Computed values

| Crystal | Space group | Method | Computed VBM–CBM gap [eV] |
|---|---|---|---|
| RuCu2Al3 | P-3m1 | hybrid DFT (HSE06) | 0.00 |